Simulation summary

diamond cubic Si, point defect Zr_i, charge +2, spin 1, about C3v symmetry, nucleus: Si with 4 Si at 2.35 to 2.36 Å, 4.54 Å from the atom with the most spin, mean of 6 alike by PBEsol on HSE06 geometries (remark: the isotropic part lacks core polarization) → Fermi-contact hyperfine coupling a for silicon-29 -9.65 MHz, axial spin-dipolar term b of the ²⁹Si A-tensor (A∥ = a_iso + 2b) -0.19 MHz